Simulation summary

At the DFT-PBE level, TiO2-II (-3% biaxial strain in the (010) plane) (remark: doubtful) shows an electron band mass of 2.14 m_0. In the lab, unstrained TiO2 (anatase, I41/amd) shows an electron mass of 1 m_e (smallest effective mass, slightly oxygen-deficient).